Calculations on the band of the bend of OH bonded to Hf and Si (the lower in wavenumber of 2 such; one mode per cell) at the reacting site before the step Hf-O-H* + SiH(NMe2)3 → Hf-O-SiH(NMe2)2* + HNMe2 (earlier: HfCl4 binds at O-H and loses Cl as HCl, then H2O replaces the grafted group's Cl with OH, releasing HCl (three times)) on α-cristobalite SiO2(101) with a single-silanol density of 4.9 nm⁻² (1.6 nm² cell) with PBEsol (remark: such values missed their lab check in r2SCAN+rVV10; less sure, as it couples to atoms that were held) yield a harmonic vibrational wavenumber ν̃ of 546 cm^-1.

Calculations on the band of the Hf-N stretch of N bonded to two C and Hf (mixed with the rock of CH3 bonded to N; the higher in wavenumber of 2 such; one mode per cell) at the reacting site after the step Hf(NMe2)4 → Hf(NMe2)3* + NMe2* on Ru(0001) with 0.25 ML of O in hcp hollows, (2×2) (1.0 nm² cell) with rev-vdW-DF2 (remark: such values missed their lab check in r2SCAN+rVV10; the product may have lower forms) yield a harmonic vibrational wavenumber ν̃ of 525 cm^-1.

Calculations on the band of the N-H stretch of hydrogen-bonded NH2 bonded to Si (the lower in wavenumber of 2 such; one mode per cell) at the reacting site before the step N-Hf(NH2)(NMe2)2* + NH3 → N-Hf(NH2)2(NMe2)* + HNMe2 (earlier: Hf(NMe2)4 binds at N-H and loses NMe2 as HNMe2, then NH3 replaces the grafted group's NMe2 with NH2, releasing HNMe2) on (0001) face of beta-Si3N4 carrying 6.0 NH2 sites and 6.0 NH sites per nm² (1.5 nm² cell) with r2SCAN+rVV10 (remark: such values missed their lab check in r2SCAN+rVV10) yield a harmonic vibrational wavenumber ν̃ of 3293 cm^-1 and a harmonic frequency of the deuterated isotopologue (D replacing H) of 2395 cm^-1.

Calculations on the band of the bend of OH bonded to two Zn (mixed with the bend of OH bonded to Ga; the higher in wavenumber of 2 such; one mode per cell) at the reacting site before the step O-H* + O-SiH3* → (O)2SiH2* + H2 (earlier: SiH3(NiPr2) binds at O-H and loses NiPr2 as HNiPr2) on amorphous InGaZnO4 slab bearing 6.9 OH per square nanometer of surface (1.2 nm² cell) with r2SCAN+rVV10 (remark: such values missed their lab check in r2SCAN+rVV10; one small patch, and a learned potential made the glass) yield a harmonic vibrational wavenumber ν̃ of 856 cm^-1.